Formula	Space group	Case	Theory	Remark	Result
C1 Ru3 Sc1	Pm-3m	-	hybrid DFT (HSE06)	not checked against measurements	ballistic conductance per area (across the (001) plane) 0.525 ×10¹⁵ S/m²; ballistic conductance per area (across the (110) plane) 0.474 ×10¹⁵ S/m²; ballistic conductance per area (across the (111) plane) 0.478 ×10¹⁵ S/m²; ballistic conductance per area (mean over all planes) 0.491 ×10¹⁵ S/m²
Al2 Ba1	Fd-3m	r2SCAN structure	hybrid DFT (HSE06)	-	ballistic conductance per area (across the (001) plane) 0.497 ×10¹⁵ S/m²; ballistic conductance per area (across the (110) plane) 0.504 ×10¹⁵ S/m²; ballistic conductance per area (across the (111) plane) 0.505 ×10¹⁵ S/m²
Al1 Au2	Pnma	r2SCAN structure, axes b < a < c	DFT (r2SCAN)	-	ballistic conductance per area (across the (111) plane) 0.551 ×10¹⁵ S/m²
Al8 Cu4 Lu1	I4/mmm	r2SCAN structure	DFT (PBEsol)	-	ballistic conductance per area (across the (001) plane) 0.470 ×10¹⁵ S/m²; ballistic conductance per area (across the (100) plane) 0.421 ×10¹⁵ S/m²; ballistic conductance per area (across the (110) plane) 0.450 ×10¹⁵ S/m²; ballistic conductance per area (across the (101) plane) 0.451 ×10¹⁵ S/m²; ballistic conductance per area (across the (111) plane) 0.444 ×10¹⁵ S/m²